ordered Zr₀.₅Ti₀.₅B₂ (P6/mmm, no. 191), (112̄0) slab, 6.2 Å film; GAM; electron work function: 4.00 eV
BaCaZn (P4/nmm, no. 129), (110) slab, 8.1 Å film; r2SCAN meta-GGA; electron work function: 2.56 eV
Zr2PdAl, (110) film, about 11 Å thick, with In for the outermost Al; HSE06 hybrid DFT; electron work function: 3.96 eV
ScAuGa (P6₃/mmc, no. 194), (112̄0) slab, 4.4 Å film; r2SCAN+SOC; electron work function: 4.30 eV